DFT results

According to r2SCAN meta-GGA, a Ga atom (neighbours O at 1.85, 1.86, 1.87 and 2.06 Å; H at 1.89 Å; nearest metal Ga at 2.81 Å; 1.45 Å from the defect) at an O vacancy holding one H (charge 0; as H on metal; the missing O was bonded to 1 In and 3 Ga; nearest metals Ga at 1.4 Å, Ga at 2.2 Å, In at 2.3 Å, Ga at 2.7 Å and Ga at 3.3 Å) in amorphous In-Ga mixed oxide with a molar In-to-Ga ratio of 1:2 (remark: not checked against measurements; a learned potential made the glass; it may ionize in a larger cell; this method's Ga and In couplings were 30 to 70% too small in two measured radicals; the isotropic part lacks core polarization; this form is never the stable one in HSE06) has an isotropic ⁶⁹Ga hyperfine interaction A_iso of 236 MHz, a ⁶⁹Ga principal HFCC (smallest in magnitude) of 220 MHz, a ⁶⁹Ga HFC tensor principal value of intermediate magnitude of 220 MHz and a ⁶⁹Ga hyperfine coupling A_zz (largest-magnitude principal value) of 268 MHz.
At the r2SCAN meta-GGA level, the metal with the most spin at an O vacancy holding one H (charge 0; with one electron trapped on metals) in melt-quenched amorphous InGaZnO4 (quench rate 3 K/ps) (remark: not checked against measurements; a learned potential made the glass; this method's Ga and In couplings were 30 to 70% too small in two measured radicals; the isotropic part lacks core polarization; such forms are almost never the stable ones; most sites may ionize in a larger cell; some sites have a separate and much higher structure than the next lower charge's) shows an A_iso(⁶⁹Ga), averaged over 7 sites where that is Ga of 1847 MHz, an isotropic ⁶⁹Ga hyperfine coupling, lowest of 7 sites where that is Ga of 1235 MHz, a highest isotropic ⁶⁹Ga hyperfine coupling constant among 7 sites where that is Ga of 3831 MHz and a site-to-site 1σ variation in the isotropic hyperfine coupling of ⁶⁹Ga over the 7 sites where that is Ga of 913 MHz.
At the LAK on r2SCAN geometries level, a Ga atom (neighbours O at 1.84, 1.85, 1.89 and 1.91 Å; nearest metal Ga at 3.01 Å; 4.41 Å from the defect) at an O vacancy with one H 2.5 Å away (charge 0; as H on metal; the missing O was bonded to 3 Ga; the metals nearest to the vacant site are Ga at 1.8 Å, Ga at 1.8 Å, Ga at 2.5 Å, Ga at 3.1 Å and Ga at 3.4 Å) in am-Ga2O3 (remark: not checked against measurements; a learned potential made the glass; the isotropic part lacks core polarization; this form is never the stable one in HSE06) shows an isotropic ⁶⁹Ga hyperfine interaction A_iso of 89.0 MHz, a ⁶⁹Ga principal HFCC (smallest in magnitude) of 84.0 MHz, a ⁶⁹Ga HFC tensor principal value of intermediate magnitude of 85.0 MHz and a ⁶⁹Ga hyperfine coupling A_zz (largest-magnitude principal value) of 97.0 MHz.
According to LAK on r2SCAN geometries, a Ga atom (neighbours O at 1.89, 1.90, 1.92 and 2.31 Å; nearest metal Ga at 2.70 Å; 2.25 Å from the defect) with the most spin in its sphere at an O vacancy holding one H (charge 0; as H on metal; the missing O was bonded to 2 Ga and 1 Zn; nearest metals Zn at 1.7 Å, Ga at 1.8 Å, Ga at 2.2 Å, Zn at 3.8 Å and Zn at 3.8 Å) in amorphous Ga-Zn mixed oxide with a molar Ga-to-Zn ratio of 2:1 (remark: not checked against measurements; a learned potential made the glass; the structure isn't a minimum in HSE06; it may ionize in a larger cell; the isotropic part lacks core polarization; this form is never the stable one in HSE06) has an isotropic ⁶⁹Ga hyperfine interaction A_iso of 3397 MHz, a ⁶⁹Ga principal HFCC (smallest in magnitude) of 3326 MHz, a ⁶⁹Ga HFC tensor principal value of intermediate magnitude of 3331 MHz and a ⁶⁹Ga hyperfine coupling A_zz (largest-magnitude principal value) of 3535 MHz.